First-principles data

Within r2SCAN+rVV10, a vacuum-separated HfO2 (001) slab containing 6 cation planes and constructed from the non-centrosymmetric orthorhombic structure (space group Pca2_1) (polar c axis, NH2⁻ groups added to the positive face and H⁺ ions to the negative face, 1 of each per 26 Å² surface cell) (remark: not checked against measurements) is found to have a surface energy (mean of both faces, relative to the crystal and free NH3 at 0 K) of 1.72 J/m2, an energy relative to the bulk monoclinic (P21/c) phase and free NH3 at 0 K of 513.1 meV per cation and an energy of the crystal that it was cut from relative to the bulk monoclinic (P21/c) phase of 44.8 meV per cation.

Within r2SCAN+rVV10, a free-standing (110) film of 8 cation layers cut from polar orthorhombic (Pca21) ZrO2 (polar axis c, with 3 H2O taken up on each face per 37 Å² cell) (remark: this method missed its lab check) is found to have a surface energy (mean of both faces, relative to the crystal and free H2O at 0 K) of -0.32 J/m2 and an energy change from the bare film (per H2O taken up, negative if favorable) of -1.705 eV.